First-principles data

According to DFT-r2SCAN, ZnBe2S3 [I-4m2, No. 119] (temperature: 300, grain: 20) has a LTC in the direction of easiest heat flow at 300 K from the phonon Boltzmann equation at the r2SCAN level of 34.72 W/(m·K), an average LTC at 300 K excluding isotope scattering, from r2SCAN Boltzmann transport calculations of 30.63 W/(m·K), a 4-phonon to total scattering rate ratio for heat-carrying modes (phonon BTE, r2SCAN, 300 K) of 6.0 %, a phonon MFP at 50% of cumulative κL at 300 K from the Boltzmann transport equation with r2SCAN of 203.7 nm, a κL along a at 300 K (BTE, r2SCAN) of 34.72 W/(m·K) and a component of the lattice thermal conductivity tensor along b at 300 K (DFT-r2SCAN, BTE) of 34.72 W/(m·K). At the r2SCAN with independent particles and G0W0's gap level, aluminum antimonate (AlSbO4) [P-42_1m, No. 113] shows a high-frequency dielectric constant ε∞ in the independent-particle approximation of 3.34, a theoretical maximum solar cell efficiency for a film 500 nm thick of 1.0 % and an abs. coeff. (589 nm) of 0.00 per μm. At the optB86b-vdW level, thorium dichloride (ThCl2) [P6_3/mmc, No. 194] shows a formation energy per atom of -1.94 eV per atom. According to DFT-HSE06, Sc(C2H3O2)(OCN)F [P1, No. 1] has a low-frequency dielectric constant of 5.4. According to r2SCAN's bands fitted to HSE06's (with spin-orbit coupling), MgHg2S3 [Imm2, No. 44] has a HSE06+SOC band gap of the bands used of 1.53 eV. At the HSE06+D3 level, Cu6Ge2HI6Br [P3m1, No. 156] shows a calculated band gap of 0.99 eV. At the DFT-r2SCAN level, PtBe4Al [P-6m2] shows a shear modulus G of 95 GPa and a Young modulus of 235 GPa. At the DFT-HSE06 level, bunsenite (nickel monoxide) (temperature: 300) (remark: without scattering by spins) shows a κph at 300 K along the most thermally conductive direction, from the BTE at the HSE06 level of 39.50 W/(m·K), a κL,avg (300 K, isotopically pure, BTE, HSE06) of 40.91 W/(m·K), a lattice thermal conductivity along the a axis at 300 K from the Boltzmann transport equation with HSE06 of 39.50 W/(m·K), a κph,b (300 K, HSE06 BTE) of 39.50 W/(m·K) and a phonon thermal conductivity along c at 300 K from Boltzmann transport calculations with the HSE06 hybrid functional of 39.50 W/(m·K). Experimentally, NiO (Fm-3m) has a thermal conductivity of 0.37 W/(cm K) (single crystal, 310 K) and a thermal conductivity of 20 W/(m K) (ceramic, 300 K, 11.5% porosity). According to r2SCAN+U+rVV10, inverse spinel nickel gallate [Imma, No. 74] has a bulk modulus K of 216 GPa. According to Boltzmann equation in PET-MAD, on a structure that the potential relaxed and DFT didn't, TlBiCuGaO4 [P2_1/c, No. 14] (temperature: 300) has a wave-like tunneling fraction of κL at 300 K from the Boltzmann transport equation with a machine learning potential of 29.78 %, a four-phonon scattering fraction for heat-carrying phonons at 300 K (BTE, MLIP) of 10.7 %, a MLIP-BTE mean free path Λ50 at 50% thermal conductivity accumulation at 300 K of 5.4 nm, a lattice thermal conductivity along the a axis at 300 K from the Boltzmann transport equation with a machine learning interatomic potential of 0.77 W/(m·K), a κph,b (300 K, MLIP + BTE) of 0.68 W/(m·K) and a lattice thermal conductivity along [001] at 300 K obtained by solving the BTE with MLIP force constants of 0.32 W/(m·K). At the DFT-r2SCAN level, Fe7Ge3S13 [Cc] shows a TDDFT reflectance at 58.4 nm of 7.3 %, a TDDFT reflectance at 30.4 nm of 0.18 %, a TDDFT absorption depth at 58.4 nm of 18.0 nm and a TDDFT absorption depth at 30.4 nm of 73.5 nm. According to DFT-r2SCAN, the (01-11) surface of Sr3Pd2Cu [P-3m1] (remark: perhaps lowered by a distortion) has a surface energy γ of 0.57 J/m^2.